orthorhombic Nb2 S8 Ta1 W1 in Pmm2, P on the S site (next to 1 Nb and 2 Ta), 1 in every 16 substituted by GAM (remark: doubtful: it includes the strain energy of another functional's geometry) => substitutional energy 1.83 eV
monoclinic Ca2 Pd3 Sb2 in C2/m by PET-MAD-S 1.6 (machine-learned potential) => lowest optical phonon frequency at Γ (imaginary shown as negative) 66.60 1/cm